First-principles data

tetragonal (P42/nmc) HfO2 co-doped with 6.25 at.% La and 6.25 at.% V (cation basis), zero pressure, one Hf28La2V2O64 SQS; r2SCAN+rVV10 (remark: the tetragonal cell is distorted, and is tetragonal only on average); calculated density 9.843 g/cc
β-Ga2O3 [C2/m], calcium–indium complex (Ca_{Ga}–In_{Ga}), charge -1, on the Ga site with 6 O at 1.94 to 2.07 Å, atom: In with 6 O at 2.08 to 2.22 Å, part of the defect; HSE06 ΔSCF on r2SCAN geometries (remark: such values missed their lab check, which had only other elements); In 3d BE shift referenced to the indium-on-gallium defect with charge 0 -0.42 eV
the reaction Ru(CH2CHCHCH2)(CO)3* → Ru(CO)3* + CH2CHCHCH2* on Ru(0001) precovered with 1.9 CH2CHCHCH2 per nm², 1.59 nm² cell; rev-vdW-DF2; ruthenium-carbon distance in the activated complex (bond being broken) 2.83 Å; imaginary frequency of the transition state (magnitude, rigid slab) 41 cm⁻¹; Q_ads^TS (Bader, net) -1.49 e; ZPE correction to the forward barrier -0.03 eV
In-Ga-Zn oxide (amorphous, 2:1:2 metal atomic ratio), O atom (of a hydroxyl; neighbours Zn at 1.99 Å (which has 4 O), Ga at 2.05 Å (6 O), Zn at 2.08 Å (5 O); H at 0.969 Å; 0.97 Å from the defect) at interstitial H (charge +1; as a hydroxyl; nearest metals Zn at 2.3 Å, Ga at 2.5 Å, Zn at 2.5 Å, In at 2.7 Å and Ga at 2.9 Å); r2SCAN with half a core hole (remark: such values missed their lab check; a learned potential made the glass); defect-induced shift of the same atom's O K-edge onset 1.79 eV; shift of the intensity-weighted mean energy of the O K-edge absorption vs. the same atom with the defect absent 1.23 eV
diamond-cubic Ge, interstitial manganese atom, at the measured lattice, charge +1, spin 2, about C3v symmetry, nucleus: Ge with 4 Ge at 2.45 to 2.51 Å and 1 Mn at 2.86 Å, 2.86 Å from the atom with the most spin, mean of 3 alike; r2SCAN on HSE06 geometries (remark: the isotropic part lacks core polarization); isotropic ⁷³Ge hyperfine constant -3.17 MHz; ⁷³Ge axial hyperfine parameter b (defined by A∥ = a + 2b) -0.69 MHz
initially bare W(110) after adding 14.2 O per nm², one impact of a neutral 15 eV Ar atom, at normal incidence, aiming point 0.1 Å from the highest-lying atom (O), impact line 0.11 Å from O 1.2 Å higher than the top and 1.60 Å from W at the top, slab temperature 0 K, at the maximum of the force on the projectile; DFT (r2SCAN) (remark: not checked against measurements; one trajectory, not a mean); potential energy referenced to the undisturbed surface and a distant projectile 7.61 eV
bare rutile GeO2(110), ordered monolayer of the alcohol C18H38O (R-OH → RO* + H*, R = octadecyl, H* on a surface anion), 3.74 molecules per nm², 2 per cell; rev-vdW-DF2 (remark: this kind of calculation missed its lab check; sensitive to the slab's thickness; such tilts were far too large; protons moved, so the layer isn't quite the equation's product); mean tilt angle θ of the tails relative to the surface normal 48 deg
beta-Si3N4, silver on the silicon site, charge -2, spin 1/2, about Cs symmetry, nucleus: N with 3 Si at 1.72 to 1.75 Å, 4.58 Å from the atom with the most spin; hybrid DFT (HSE06); ¹⁴N isotropic hyperfine coupling constant 5.73 MHz; ¹⁴N anisotropic hyperfine constant b (A∥ = a + 2b) 1.58 MHz; quadrupolar coupling constant CQ for nitrogen-14 -2.24 MHz; asymmetry parameter of the electric-field-gradient (EFG) tensor 0.18; integrated spin magnetization in the atom's Voronoi volume 0.028 electrons; local s-channel spin population (PAW-sphere projection) 0.002 electrons
bare MgO(100) surface, surface Mg atom (bonded to 5 O, and to O of the adsorbate; 0.1 Å above the adsorbate-free surface's top heavy atom) beside intact adsorbed hexafluoroacetylacetone (enol), surface coverage 0.71 nm⁻²; PBEsol ΔSCF on r2SCAN+rVV10 geometries (remark: its lab check passed, but had no case like this; at best metastable, as a reacted form is lower; a bond of the surface opens); XPS chemical shift of Mg 2p3/2 from the substrate component 0.61 eV
CdMg3Te4 [P-43m], lithium on the magnesium site, chemically ordered alloy; r2SCAN+rVV10; unpaired-spin count for q = +1 0.0; unpaired-spin count for q = 0 1; unpaired-spin count for q = -1 0.0
short-circuited TiN(111)/Al0.67Sc0.33N(0001)/TiN(111) capacitor with a wurtzite film and Ti-terminated electrodes, 8 cation planes thick, ordered alloy with zigzag chains of the rarer cation, rock-salt TiN strained to fit the film, abrupt single-domain model, with Mo in place of the metal of the electrode's first plane at its top interface, polarized away from the top interface, planes counted from the interface that the polarization points away from; r2SCAN+rVV10 (remark: not checked against measurements; the electrode is strained by up to 5.6%; an electrode reconstructed); cation–anion polar displacement along the film normal in cation plane 1 0.58 Å; cation–anion polar displacement along the film normal in cation plane 2 0.52 Å; cation–anion polar displacement along the film normal in cation plane 3 0.52 Å; cation–anion polar displacement along the film normal in cation plane 4 0.53 Å; cation–anion polar displacement along the film normal in cation plane 5 0.53 Å; cation–anion polar displacement along the film normal in cation plane 6 0.53 Å
ferroelectric Pca2_1 HfO2(001) film sandwiched between C-terminated TiC(111) electrodes under short-circuit conditions, 8 cation planes thick, rock-salt TiC strained to fit the film, single domain, polarization counted from cubic fluorite; PBEsol with a finer k-mesh on r2SCAN+rVV10 geometries (remark: the same calculation in HSE06 missed its lab check; an electrode reconstructed; an interface reacted); Φn (P pointing away from the interface) 1.57 eV; electron Schottky barrier height with polarization pointing toward the interface 2.69 eV; hole barrier height for polarization directed away from the interface 2.92 eV; Φp (P pointing toward the interface) 1.79 eV
hexagonal La2O3 [P-3m1], Y on La's site next to interstitial O, charge -1, spin 1/2, about Cs symmetry; r2SCAN on HSE06 geometries (remark: this charge is never the stable one); total spin-up minus spin-down population of the La atoms -0.01 electrons; total spin-up minus spin-down population of the O atoms 1.01 electrons; total spin-up minus spin-down population of the Y atoms 0.00 electrons
antipolar orthorhombic (Pbca) HfO2 with La on 12.5% of the cation sites and compensating vacancies on 3.12% of the O sites, with the dopants filling adjacent cation planes in turn, normal to the polar phase's a axis, Hf28La4O62 supercell, zero stress; DFT (r2SCAN) (remark: not checked against measurements); shortest pseudocubic lattice parameter 5.077 Å; median of the three pseudocubic lattice parameters 5.138 Å; largest pseudocubic lattice parameter 5.312 Å
diffusion of the Si self-interstitial along the coincidence interface of B20 CoSi(001) with Ti(0001), 6:15 lattice match, 0° rotation, strains of 3.4% and -0.5% in Ti; DFT (r2SCAN) (remark: this method missed its lab check; an idealized interface; metastable, as the host can rebuild around the defect; the host has moments that may be an artifact; not relaxed in its magnetic state; may depend on the cell's width; r2SCAN probably overstates its magnetism; the interface was relaxed in a higher electronic state); energy barrier to migration along [100] 2.69 eV
the aqueous cleavage of the Zr-O bond of Zr(OH)3-OZr(OH)3 (a cluster model of ZrO2) by H3PO4, 1 further explicit water, etchant at 1 mol/L, a path on which the metal first binds the new group; r2SCAN-D4/SMD//B3LYP-D4 (remark: this method missed its lab check; in ωB97M-V/SMD it lies below a neighboring minimum, so is no barrier from that side; includes the metal's uptake of water; the metal may hold too few waters; forms with a further bridge, which can be much lower, were left out); G(TS1) − G(separated reactants) for Zr–O formation at 25 °C -49.4 kJ/mol